DFT results

NaHf2N3 (P63/mmc)
functional: r2SCAN meta-GGA
mass density: 9.24 g/cm^3
E$_{hull}$ (compound itself excluded from the hull): 8 meV atom⁻¹
crystal binding energy relative to isolated atoms: 6.35 eV per atom

ordered Mg$_{0.2}$Zn$_{0.8}$Co$_2$Si (P4/m)
functional: r2SCAN meta-GGA
mass density: 7.63 g/cm^3
E$_{hull}$ (compound itself excluded from the hull): 14 meV atom⁻¹
crystal binding energy relative to isolated atoms: 4.17 eV per atom
DOS at E$_F$: 0.23 per eV per atom

Rh3Hg2P (P4132)
functional: DFT (PBEsol)
mass density: 13.24 g/cm^3
E$_{hull}$ (compound itself excluded from the hull): 142 meV atom⁻¹
DOS at E$_F$: 0.28 per eV per atom

silver aluminum telluride (Ibam), spin polarization neglected
functional: r2SCAN+rVV10
mass density: 5.57 g/cm^3
crystal binding energy relative to isolated atoms: 3.32 eV per atom

hafnium lead boride Hf$_4$PbB$_7$ (P$\bar{6}$m2)
functional: r2SCAN meta-GGA
mass density: 11.56 g/cm^3
E$_{hull}$ (compound itself excluded from the hull): 31 meV atom⁻¹
crystal binding energy relative to isolated atoms: 6.89 eV per atom
DOS at E$_F$: 0.17 per eV per atom

hafnium tantalum nitride Hf$_7$Ta$_2$N$_9$ (Fm$\bar{3}$m)
functional: r2SCAN meta-GGA
mass density: 14.12 g/cm^3
E$_{hull}$ (compound itself excluded from the hull): 107 meV atom⁻¹
crystal binding energy relative to isolated atoms: 7.48 eV per atom
DOS at E$_F$: 0.32 per eV per atom

cesium copper hafnium selenide CsCuHfSe$_3$ (Pnma)
functional: r2SCAN+rVV10
mass density: 6.27 g/cm^3
E$_{hull}$ (compound itself excluded from the hull): 7 meV atom⁻¹
crystal binding energy relative to isolated atoms: 4.59 eV per atom

cesium strontium iodide (Cmcm)
functional: r2SCAN meta-GGA
mass density: 4.11 g/cm^3
E$_{hull}$ (compound itself excluded from the hull): -11 meV atom⁻¹
crystal binding energy relative to isolated atoms: 3.16 eV per atom
observed: CsSrI3 (Cmcm): density = 4.25 g/cm³ (single crystal, Eu-doped)

zinc gallium oxide Zn$_3$Ga$_3$O$_8$ (R$\bar{3}$m)
functional: r2SCAN meta-GGA
mass density: 6.09 g/cm^3
E$_{hull}$ (compound itself excluded from the hull): 62 meV atom⁻¹
crystal binding energy relative to isolated atoms: 4.35 eV per atom
DOS at E$_F$: 0.17 per eV per atom

ordered W$_{0.5}$Mo$_{0.5}$O$_3$ (Pc)
functional: r2SCAN meta-GGA
mass density: 5.91 g/cm^3
E$_{hull}$ (compound itself excluded from the hull): 4 meV atom⁻¹
crystal binding energy relative to isolated atoms: 6.02 eV per atom

magnesium cadmium iron oxide Mg$_{30}$CdFeO$_{32}$ (P4/mmm)
functional: r2SCAN+U
mass density: 3.86 g/cm^3
E$_{hull}$ (compound itself excluded from the hull): 18 meV atom⁻¹

Ga2S3 (Imm2)
functional: r2SCAN+rVV10
mass density: 2.60 g/cm^3
E$_{hull}$ (compound itself excluded from the hull): 34 meV atom⁻¹
crystal binding energy relative to isolated atoms: 3.84 eV per atom
observed: Ga2S3 (Cc): cohesive energy = 3.92 eV per atom (heats of formation); Ga2S3 (monoclinic, wurtzite superstructure, Cc): density = 3.77 g/cm³

K6Au2PbO2 (Fd-3m)
functional: r2SCAN+rVV10
mass density: 4.80 g/cm^3
E$_{hull}$ (compound itself excluded from the hull): 32 meV atom⁻¹
crystal binding energy relative to isolated atoms: 2.77 eV per atom

Ba$_3$MgSi$_2$O$_8$ (P$\bar{3}$m1)
functional: r2SCAN meta-GGA
mass density: 5.18 g/cm^3
E$_{hull}$ (compound itself excluded from the hull): 6 meV atom⁻¹
crystal binding energy relative to isolated atoms: 6.05 eV per atom

intermetallic CsAgZn$_{12}$Al$_2$ (P$\bar{6}$2m)
functional: r2SCAN+rVV10
mass density: 6.15 g/cm^3
E$_{hull}$ (compound itself excluded from the hull): 46 meV atom⁻¹
crystal binding energy relative to isolated atoms: 1.97 eV per atom
DOS at E$_F$: 0.20 per eV per atom

intermetallic IrCu (P$\bar{3}$m1), spin polarization neglected
functional: r2SCAN meta-GGA
mass density: 16.20 g/cm^3
crystal binding energy relative to isolated atoms: 5.45 eV per atom
DOS at E$_F$: 0.626 per eV per atom

intermetallic FeRu$_2$Bi (Fm$\bar{3}$m)
functional: r2SCAN meta-GGA
mass density: 12.27 g/cm^3
E$_{hull}$ (compound itself excluded from the hull): 298 meV atom⁻¹
crystal binding energy relative to isolated atoms: 4.59 eV per atom
DOS at E$_F$: 0.46 per eV per atom

lithium cadmium tin telluride Li$_2$Cd$_{29}$Sn$_2$Te$_{32}$ (P$\bar{4}$m2)
functional: r2SCAN meta-GGA
mass density: 5.49 g/cm^3
E$_{hull}$ (compound itself excluded from the hull): 33 meV atom⁻¹
crystal binding energy relative to isolated atoms: 2.29 eV per atom

intermetallic KNb$_2$W$_{13}$Bi$_2$ (P4/nmm), spin polarization neglected
functional: r2SCAN+rVV10
mass density: 13.78 g/cm^3
crystal binding energy relative to isolated atoms: 7.14 eV per atom
DOS at E$_F$: 0.616 per eV per atom

Mo$_3$S$_7$Br$_4$ (C2/m)
functional: r2SCAN+D4
mass density: 3.53 g/cm^3

BaLa$_3$Ru$_7$IrB$_8$ (P$\bar{1}$)
functional: r2SCAN meta-GGA
mass density: 8.33 g/cm^3
E$_{hull}$ (compound itself excluded from the hull): 24 meV atom⁻¹
crystal binding energy relative to isolated atoms: 6.28 eV per atom
DOS at E$_F$: 0.44 per eV per atom

Mg2Hg2OF6 (Fd-3m)
functional: r2SCAN meta-GGA
mass density: 7.03 g/cm^3
E$_{hull}$ (compound itself excluded from the hull): -38 meV atom⁻¹
crystal binding energy relative to isolated atoms: 3.79 eV per atom

LaLu(BO3)2 (P21/m)
functional: r2SCAN meta-GGA
mass density: 6.14 g/cm^3
E$_{hull}$ (compound itself excluded from the hull): 50 meV atom⁻¹
crystal binding energy relative to isolated atoms: 7.06 eV per atom

KPb$_3$SnV$_3$O$_{12}$ (P$\bar{3}$)
functional: r2SCAN meta-GGA
mass density: 5.64 g/cm^3
E$_{hull}$ (compound itself excluded from the hull): 17 meV atom⁻¹
crystal binding energy relative to isolated atoms: 5.16 eV per atom

HgAsO$_3$I (R$\bar{3}$)
functional: r2SCAN+rVV10
mass density: 5.62 g/cm^3
E$_{hull}$ (compound itself excluded from the hull): 49 meV atom⁻¹
crystal binding energy relative to isolated atoms: 3.21 eV per atom

Al$_5$As$_3$S$_3$ (Pmc2$_1$)
functional: r2SCAN+rVV10
mass density: 3.03 g/cm^3
E$_{hull}$ (compound itself excluded from the hull): 31 meV atom⁻¹
crystal binding energy relative to isolated atoms: 4.25 eV per atom

titanium tantalum tin carbide Ti$_2$TaSn$_2$C$_2$ (R$\bar{3}$m)
functional: r2SCAN meta-GGA
mass density: 8.47 g/cm^3
E$_{hull}$ (compound itself excluded from the hull): 64 meV atom⁻¹
crystal binding energy relative to isolated atoms: 6.21 eV per atom
DOS at E$_F$: 0.33 per eV per atom

zinc tin nitride (P$\bar{4}$m2)
functional: r2SCAN meta-GGA
mass density: 6.55 g/cm^3
E$_{hull}$ (compound itself excluded from the hull): 10 meV atom⁻¹
crystal binding energy relative to isolated atoms: 3.66 eV per atom

calcium cerium niobium oxide CaCeNb$_2$O$_8$ (C2)
functional: r2SCAN meta-GGA
mass density: 5.44 g/cm^3
crystal binding energy relative to isolated atoms: 6.73 eV per atom

barium thorate (Pnma)
functional: r2SCAN meta-GGA
mass density: 7.58 g/cm^3
E$_{hull}$ (compound itself excluded from the hull): 10 meV atom⁻¹
crystal binding energy relative to isolated atoms: 6.91 eV per atom
observed: BaThO3 (perovskite type): density = 7.68 g/cm³ (X-ray cell volume)

intermetallic Ti$_3$Ga (I4/mmm)
functional: r2SCAN meta-GGA
mass density: 5.41 g/cm^3
E$_{hull}$ (compound itself excluded from the hull): 5 meV atom⁻¹
DOS at E$_F$: 0.68 per eV per atom

intermetallic Mo$_5$Os$_4$Ir$_{15}$ (C2/m)
functional: r2SCAN meta-GGA
mass density: 19.91 g/cm^3
E$_{hull}$ (compound itself excluded from the hull): 39 meV atom⁻¹
crystal binding energy relative to isolated atoms: 7.24 eV per atom
DOS at E$_F$: 0.60 per eV per atom